Computed values

## InGaTeS (Pm), Pm order with 0% unlike pairs
rev-vdW-DF2 results
energy relative to the Pm order with 100% unlike pairs: 8.020 meV/atom